Computed values

clean Si(001)-2×1 terminated by a monolayer of As, neutral Sn atom on Si's site, slab model with a 2.36 nm² lateral cell by r²SCAN+rVV10 (remark: this method missed its lab check; includes a rearrangement of the surface) => E_seg(9→3), site below a dimer row, negative = favourable 0.30 eV
trigonal V2N [P-31m], O_i migration, along the fastest diffusion direction, in the (001) plane by PBEsol + harmonic transition-state theory on rescaled r²SCAN geometries and vibrations (remark: not checked against measurements; one saddle of the network is mostly a move of host atoms, with an assumed prefactor) => common logarithm of the diffusion constant in m² s⁻¹ at 100 °C -30.4, common logarithm of the diffusion constant in m² s⁻¹ at 400 °C -19.9, common logarithm of the diffusion constant in m² s⁻¹ at 800 °C -15.1, Arrhenius activation energy Ea of diffusion at 400 °C 1.73 eV, base-10 logarithm of the Arrhenius prefactor for diffusion in m²/s at 400 °C -6.9
GeS2 (amorphous), reaction S-S + CH3OH → S-OCH3 + H-S of one molecule with one S-S bond, at one 2.06 Å bond picked as typical, with the attacked S bonded to 1 S and 1 Ge, and the leaving S to 2 S at an angle of 107° to the bond by PBE0-D3(BJ) on r²SCAN+rVV10 geometries (remark: the same calculation in r2SCAN+rVV10 missed its lab check on reaction energies; a learned potential made the glass) => energy change on reaction, starting from the free gas and the gas-free glass (negative when favoured) 0.70 eV
wurtzite GaN [P63mc], B on Ga's site next to interstitial Be, charge 0, C1 but nearly Cs symmetry, atom: the defect's Be, with 2 N, 1 B and 1 Ga as neighbours by r2SCAN => largest wavenumber from the one-atom partial Hessian (rest of the lattice frozen) 835 cm⁻¹, Einstein wavenumber along the intermediate principal axis (all other atoms fixed) 670 cm⁻¹, ν̃_E (softest axis, all other atoms fixed) 384 cm⁻¹
H2* on bixbyite Y2O3(111) fluorinated with 3.1 bridging F per nm², coverage 0.52 × 10¹⁴ cm⁻², molecular state by rev-vdW-DF2//r²SCAN+rVV10 (remark: not checked against measurements) => adsorbate binding energy Eb (more negative = stronger binding) -0.14 eV
elementary step AlH(CH3)2* → AlH(CH3)* + CH3* over the Al termination of Al3Ta(110) in the presence of preadsorbed tantalum (17.9 atoms/nm²), slab area 1.4 × 10⁻¹⁴ cm² per cell by rev-vdW-DF2 (remark: the barrier may be too high, as the path starts above the reactants' lowest state; further bonds break past the saddle) => length of the breaking Al-C bond in the transition state 2.40 Å, ν_imag of the transition state (magnitude, slab frozen) 131 cm⁻¹, total net Bader charge of the adsorbed species in the TS geometry -0.61 e, change in forward activation energy on including zero-point energy -0.01 eV
V_O near the interface of m-HfO2 (001) over amorphous SiO2, 1.5 Å into the monoclinic HfO2 from interface 1, at a site bonded to 3 Hf, Fermi level at the VBM of monoclinic HfO2, against O2 molecules by r2SCAN (remark: one site in one model; a lower state of another sort isn't counted; not checked against measurements) => formation energy (q = +2) 1.26 eV
first transition state in the aqueous cleavage of the Ge-Ge bond of Ge(OH)3-GeH3 (a cluster model of germanium) by HF with H3O⁺, 3 further explicit waters, etchant at 1 mol/L, its parts already together, associative path; at this point: Ge-F forms and 2 H transfers by ωB97M-V/SMD//B3LYP-D4 => Ge-Ge WBO (bond to leaving group) 0.91, IAO partial charge of the central Ge 1.33 e, IAO-derived partial atomic charge on the Ge being displaced 0.32 e, Wiberg bond index of the forming Ge–F bond 0.19
the gas-phase dissociative ionization e⁻ + Ti(NHtBu)(OMe)3 → Ti(NHtBu)(OMe)2⁺ + OCH3 + 2 e⁻ by r²SCAN-D4//ωB97X-D3(BJ) (remark: not checked against measurements) => thermodynamic threshold (T = 0 K) 10.14 eV
α-cristobalite SiO2(101) with 4.9 single silanols per nm², band of the bend of CH bonded to two C and Mg (mixed with the C-C stretch of CH bonded to two C and Mg; the 2nd highest in wavenumber of 4 such; 2 modes per cell) at the reacting site after the step O-SiMe3* + MgCp2 → O-Mg(C5H5)* + Si(C5H5)Me3 (earlier: SiMe3(NMe2) binds at O-H and loses NMe2 as HNMe2), 1.6 nm² cell by r²SCAN+rVV10 (remark: not checked against measurements; the product may have lower forms) => IR intensity per cell from the dynamic dipole normal to the surface 9.1 km/mol
N on O's site near the interface of amorphous HfO2 on amorphous In2O3, 2.3 Å into the amorphous In2O3 from interface 1 by r2SCAN (remark: one site in one model; one charge is only metastable; the glass itself may hold the carrier; includes a wider rearrangement of the stack; the same calculation in HSE06 missed its lab check) => ε(+4/+3) − E_VBM, a-In2O3 1.43 eV, ε(+2/+1) − E_VBM, a-In2O3 1.36 eV, ε(+2/-1) − E_VBM, a-In2O3 1.26 eV, ε(+1/0) − E_VBM, a-In2O3 1.23 eV, ε(0/-1) − E_VBM, a-In2O3 1.20 eV
gas-phase loss of THF from MoO2Cl2(thf), thf: tetrahydrofuran by r²SCAN-D4//ωB97X-D3(BJ) (remark: not checked against measurements) => dissociation energy at 0 K 0.53 eV